When Rb2AgSbI6 (P4/mmm, no. 123) is calculated with LAK, the V/N is 46.0 Å^3/atom.